Simulation summary

Ni₃Zn₃Ga in R3̄m by GGA-PBEsol -> N(E) within ~0.4 eV of E_F 0.420 states/eV per atom
V4Pt in R-3m by PET-MAD-S 1.6 (machine-learned potential) -> formation energy per atom -0.32 eV atom⁻¹
Mg4ZrZn5 in P4/mmm, (110) surface, 9.1 Å film by LDA (VWN) -> calculated band-gap energy 0.00 eV
Bi₂O₂Te (bismuth oxytelluride) in I4/mmm, substitutional manganese impurity at the bismuth site, site fraction 1/10 by GGA-PBEsol -> substitutional energy -0.03 eV
Mg₂Al₂Se₃Te₂ in P3̄m1, two-dimensional (2D) nanosheet, 2L by r²SCAN+D4 -> orientationally averaged effective hole mass (harmonic average) 0.587 m_0
Sc₆As₅Se in C2/m, (0 1 0) face, 11.5 Å thick film by HSE06 -> E_vac − E_F 3.87 eV
MnVSb₂O₈ in Cmmm, (1 0 0) face, 9.7 Å thick film by HSE06 (remark: doubtful: it includes the strain energy of another functional's geometry) -> specific surface energy 1.45 J/m^2
YScAlIn₃Te₆ in C2 by r²SCAN -> N(E) within ~0.4 eV of E_F 0.195 states/eV per atom, ΔH_mix relative to YSc₂In₃Te₆ (C2/m) and YAl₂In₃Te₆ (C2/m) 7.717 meV/atom
FeCo₉ in P6̄m2 by GGA-PBEsol -> N(E) within ~0.4 eV of E_F 1.132 states/eV per atom, spin polarization P close to the Fermi level -31.66 %, maximum spin magnetic moment on a single atom 2.199 Bohr magnetons
Ba₃Mg₆Pt₃Ag₂Au in Fmm2 by MACE-MPA-0 (machine-learned potential) -> bulk modulus 42 GPa
MnAgIn₂SeS₃ in Cm by MACE-MPA-0 (machine-learned potential) -> Voigt–Reuss–Hill shear modulus 10.76 GPa, modulus of elasticity (Hill average) 29.87 GPa, max. Γ phonon freq. (computed cell) 286.1 cm⁻¹, ΔH_mix relative to MnAgIn₂Se₄ (I4̄2m) and MnAgIn₂S₄ (I4̄2m) 3.477 meV/atom, VRH Poisson's ratio 0.388, isotropic aggregate V_P 3.585 km/s
Te₂As₂S in R3̄m by HSE06+D3 -> calculated smallest direct gap 1.059 eV
LaCu₃Ge₂ in P6₃/mmc by r²SCAN -> cell parameter a 4.110 Å, cell parameter along the c axis 14.15 Å
MnAl₂ in Fddd by PBEsol+DMFT -> largest lasting magnetic moment of any d shell in the paramagnetic regime 1.405 Bohr magnetons, largest instantaneous d-electron local moment 2.378 Bohr magnetons
YAgZrS₄ in Imma, substitutional bromine impurity at the sulfur site (next to 1 Ag, 2 Y and 1 Zr), site fraction 1/16 by r²SCAN -> cell parameter a 7.523 Å, length of lattice vector b 7.998 Å, cell parameter along the c axis 11.06 Å, mean dopant–neighbour distance over the 4 closest atoms 2.937 Å, relative change in volume per atom 0.442 %
LaPt4Au8 in I4/mmm by HSE03 -> bulk modulus 142 GPa
monoclinic barium iridium trioxide in C2/m by HSE06 -> maximum spin magnetic moment on a single atom 0.681 Bohr magnetons
tetragonal double perovskite Cs₂AgAuCl₆, (1 0 0) face, 10.8 Å thick film by HSE06 -> E_vac − E_CBM 4.79 eV
AgAl₆ in I4/mmm by optB88-vdW -> N(E) within ~0.4 eV of E_F 0.328 states/eV per atom
Rh₃Zn₂Al in Cmmm, neutral vacant aluminum site, 36-atom cell, μ_i = μ_i(pure element) by PET-OMAD-S (machine-learned potential) -> formation energy 4.57 eV
Fe₆GaSi in P4/mmm, substitutional osmium impurity at the iron site (site 2 of 3), x_Os = 16.7% by GGA-PBEsol -> cell parameter a 3.901 Å, cell parameter along the c axis 5.991 Å, mean dopant–neighbour distance over the 8 closest atoms 2.516 Å, relative change in volume per atom 3.932 %
Pd₃Sn in I4/mmm, neutral tin-on-palladium antisite defect (site 2 of 2), 32-atom supercell by OFR2 -> N(E) within ~0.4 eV of E_F 0.433 states/eV per atom
HfCoPt₂ in I4/mmm, (1 0 0) face, 7.8 Å thick film by GGA-PBEsol -> E_vac − E_F 4.55 eV
ordered Zr₀.₅Ti₀.₅Se₂ in P2/m, substitutional rhodium impurity at the titanium site, x_Rh = 25% by r²SCAN+D3(BJ) -> N(E) within ~0.4 eV of E_F 0.252 states/eV per atom